Task: estimate the hybrid DFT (HSE06) result for a freestanding sheet of Cr2ICl2Br3.
Answer: largest atomic spin magnetic moment 3.052 μB

Task: estimate the PET-OMAD-S+D3(BJ) (machine-learned potential) result for a Ga dopant on a Zn site in cubic Cd3ZnSe4 in P-43m (1/4 substitution).
Answer: energy of substitution 0.41 eV

Q: What does DFT (PBE) give for Sn substituting for Ga (site 4 of 4) in Ga4AlP5 in R3m (25% Sn) (remark: doubtful)?
A: The net magnetic moment of the simulation cell (spin only) is 0.457 μB and the largest atomic spin magnetic moment is 0.080 μB.

Q: What does PBE+D3(BJ) give for Sb4S3Te3 in P21/m?
A: The ΔEf is -0.21 eV atom⁻¹.

Task: estimate the RPBE result for a (001) slab of C54-TiSi2 (10.7 Å thick film).
Answer: density of electronic states g(E) within roughly 0.2 eV on either side of the Fermi level 0.584 states/eV per atom

Q: What does DFT (PBE) give for a neutral Cr-on-Nb antisite defect in Z phase (NbCrN) (24-atom supercell, elemental reference states)?
A: The formation enthalpy is 1.73 eV.

Q: What does rev-vdW-DF2 give for rhombohedral Li2RhPtGa4 in R-3m ((0001) biaxial strain ε = +2% (a {111} plane of the underlying cubic structure))?
A: The density of electronic states g(E) within roughly 0.4 eV on either side of the Fermi level is 0.328 states/eV per atom.

Q: What does DFT (PBE) give for a (100) slab of monoclinic VCrPt4 in C2/m (16.8 Å thick film) (remark: not the ground state)?
A: The average nearest-neighbor distance is 2.675 angstrom, the slab thickness between the outermost nuclei is 15.33 angstrom and the shortest interatomic distance is 2.634 angstrom.

Q: What does DFT (PBEsol) give for a (11-20) slab of hexagonal ZrNbN2 in P-6m2 (6.1 Å thick film)?
A: The calculated electronic band gap is 0.00 eV.

Task: estimate the DFT (PBE) result for a (110) slab of cubic Na2CdPb in F-43m (10.6 Å thick film).
Answer: calculated electronic band gap 0.00 eV

Q: What does DFT (r2SCAN) give for orthorhombic TlPbI3 in Cmcm?
A: The electron band mass is 0.37 m0.

Task: estimate the PBE+D3(BJ) result for the (010) surface of GeSiN2O in Cc (8.4 Å film).
Answer: conduction band minimum below the vacuum level 4.24 eV

Task: estimate the PET-MAD-S 1.6 (machine-learned potential) result for WMoC in I-4m2.
Answer: elastic stiffness coefficient c44 108.6 GPa, polycrystalline Poisson's ratio ν (Hill average) 0.295, polycrystalline longitudinal sound velocity 6.112 km s⁻¹, S-wave velocity of the polycrystalline material 3.295 km s⁻¹ and Debye temperature from elastic constants 472.8 K

Q: What does DFT (r2SCAN) give for a (010) slab of orthorhombic HfTa2ZrNbC5 in Imm2 (6.8 Å thick film) (remark: doubtful: it includes the strain energy of another functional's geometry)?
A: The specific surface energy is 1.57 J/m^2.

Q: What does optB88-vdW give for CdI2-type FeI2?
A: The density of electronic states g(E) within roughly 0.4 eV on either side of the Fermi level is 1.023 states/eV per atom and the largest atomic spin magnetic moment is 3.374 μB.
In the lab, FeI2 (P-3m1) shows an ordered moment of 3.7 μB (CdI2 type, for Fe).

Task: estimate the DFT (PBEsol) result for a (110) slab of CsCl-type ScRu (13.6 Å thick film).
Answer: density of electronic states g(E) within roughly 0.2 eV on either side of the Fermi level 0.906 states/eV per atom

Q: What does DFT (PBE) give for a (100) slab of monoclinic WTi5C6 in C2/m (12.8 Å thick film)?
A: The calculated electronic band gap is 0.00 eV.

Q: What does DFT (PBE) give for hexagonal Ti2AlN in P6_3/mmc?
A: The density of electronic states g(E) within roughly 0.2 eV on either side of the Fermi level is 0.477 states/eV per atom.

Task: estimate the DFT (r2SCAN) result for a freestanding sheet of rhombohedral MgSiTe3 in R3m (number of layers: 2).
Answer: density of electronic states g(E) within roughly 0.2 eV on either side of the Fermi level 0.418 states/eV per atom

Task: estimate the DFT-LDA result for the (11-20) surface of GaAlN2 in P3m1 (9.4 Å film) (remark: doubtful: it includes the strain energy of another functional's geometry).
Answer: specific surface energy 2.26 J/m^2

Task: estimate the DFT (PBEsol) result for a (11-20) slab of rhombohedral In2Ga3As5 in R3m (6.2 Å thick film).
Answer: specific surface energy 0.62 J/m^2

Task: estimate the DFT (r2SCAN) result for a (11-20) slab of rhombohedral MgZn4S5 in R3m (7.8 Å thick film).
Answer: ionization energy 6.40 eV

Q: What does DFT (PBEsol) give for orthorhombic RbAlO2 in Pna2_1 (remark: doubtful: it includes the strain energy of another functional's geometry)?
A: The ΔEf is -2.58 eV atom⁻¹.

Q: What does revTPSS give for a (100) slab of marcasite-type RuSb2 (9.0 Å thick film)?
A: The WF is 4.58 eV.

Q: What does HSE06@PBE give for the (100) surface of AlGaAs2 in P-4m2 (6.1 Å film)?
A: The ionization energy is 5.57 eV.

Q: What does DFT (PBEsol) give for orthorhombic SnSi2O6 in C222?
A: The mean atomic volume is 16.2 A^3/atom.

Task: estimate the DFT (PBE) result for a (111) slab of cubic Ag2O (8.3 Å thick film).
Answer: ionization energy 5.15 eV

Q: What does DFT (PBE) give for a (0001) slab of rhombohedral Fe3Ni2 in R-3m (8.1 Å thick film) (remark: doubtful: it includes the strain energy of another functional's geometry)?
A: The specific surface energy is 2.23 J/m^2.

Task: estimate the HSE06@PBE result for the (001) surface of GaAlS3 in C2/m (20.6 Å film).
Answer: ionization energy 7.20 eV

Task: estimate the r2SCAN+D3(BJ) result for a freestanding sheet of hexagonal GaS in P-6m2 (number of layers: 4).
Answer: ionization energy 5.91 eV
In the lab, GaS (P63/mmc) shows an ionisation energy of 6.5 eV.

Q: What does DFT (PBE) give for a (100) slab of β-NaFeO2-type MgSiN2 (10.6 Å thick film)?
A: The conduction band minimum below the vacuum level is 2.65 eV.

Task: estimate the AM05 result for hexagonal ReB2 (remark: doubtful: it includes the strain energy of another functional's geometry).
Answer: ΔEf -0.46 eV atom⁻¹